TaNi3Pd2 [Cmmm]
functional: r²SCAN
volume-normalized absorption cross section of a small nanosphere in water (400–700 nm): 10 μm²/μm³
volume-normalized absorption cross section of a small nanosphere in water (700–1350 nm): 2.8 μm²/μm³

CePt₂Zn [P6₃/mmc]
functional: r²SCAN
average Bader volume of Ce: 19.2 Å³
average Bader volume of Pt: 22.6 Å³
average Bader volume of Zn: 13.6 Å³

La₂Pd₆AuB [C2/m]
functional: r²SCAN
Au 5d orbital occupancy per atom: 9.6
DOS-weighted average of E − E_F over occupied Au 5d states: -4.58 eV
B 2p orbital occupancy per atom: 2.4
DOS-weighted average of E − E_F over occupied B 2p states: -4.54 eV

VNiZn₂ [P4mm]
functional: r²SCAN
net spin moment: 0.00 μ_B/atom

BaRuOF₄ [Pbcm]
functional: r²SCAN
stiffness matrix element C11: 54.5 GPa
stiffness matrix element C12: 43.5 GPa
stiffness matrix element C13: 46.1 GPa
stiffness matrix element C22: 133 GPa
stiffness matrix element C23: 55.3 GPa
stiffness matrix element C33: 148 GPa

GaNpO [Pmmn]
functional: r²SCAN
net spin moment: 1.44 μ_B/atom

BaTeS₂ [Imm2]
functional: HSE06
calculated minimum direct band gap: 1.86 eV
calculated SOC-corrected band gap: 1.64 eV
calculated lowest direct bandgap including spin-orbit interaction: 1.89 eV

LaInSnBi [Pmmm], 119Sn Mössbauer resonance
functional: r2SCAN+rVV10
δ_IS (Sn, rel. to CaSnO₃ or SnO₂): 2.50 mm/s
Mössbauer quadrupole splitting of tin: -1.71 mm/s
Sn-site V_zz: 20.0 ×10²¹ V/m²
quadrupole asymmetry parameter for tin: 0.42